When the reaction Ru(cymene)(chd)* → Ru(cyclo[C(C(CH3)2)CHCHC(CH3)CHCH])(chd)* + H* on Ru(0001) precovered with 3.8 NH per nm² (1.59 nm² cell, chd: 1,3-cyclohexadiene, cymene: p-cymene) is calculated with rev-vdW-DF2 (remark: this method missed its lab check on clean surfaces' barriers; the barrier may be too high, as the path starts above the reactants' lowest state; it binds differently on the clean surface), the difference in gas-referenced transition-state energy between the covered and clean surfaces (covered − clean) is 1.05 eV. When H2* dissociation to 2 H* on (CH3)3CN/Mo(110) at a coverage of 1.7 (CH3)3CN/nm² (1.75 nm² cell) is calculated with optB88-vdW//rev-vdW-DF2 (remark: the same calculation in rev-vdW-DF2 missed its lab check on clean surfaces' barriers; the clean surface's cell may differ in width), the difference in gas-referenced transition-state energy between the covered and clean surfaces (covered − clean) is 0.01 eV.